First-principles data

compound; space group; case; functional; remark; ²⁹Si principal hyperfine coupling constant (smallest in magnitude) [MHz]; middle principal silicon-29 HFC value by magnitude [MHz]; largest-magnitude principal component of A(²⁹Si) [MHz]
Si; -; substitutional Bi dopant paired with a substitutional Au dopant (Bi_Si–Au_Si), charge -1, spin 1/2, about C1 symmetry, nucleus: Si with 4 Si at 2.32 to 2.36 Å, 6.08 Å from the atom with the most spin; HSE06 hybrid DFT; the isotropic part lacks core polarization; -17.1; -17.3; -25.7
4H-SiC; P63mc; B on C's site next to vanadium (V, which isn't a vacancy) on Si's site, 4H polytype, charge -1, spin 1/2, on the quasi-cubic site of C and the quasi-cubic site of Si, about Cs symmetry, nucleus: Si with 4 C at 1.85 to 1.89 Å, 3.1 Å from the atom with the most spin, mean of 2 alike; HSE06 hybrid DFT; "a mean over unlike nuclei or directions; sensitive to the k-mesh; the isotropic part lacks core polarization"; -25.0; -25.5; -30.1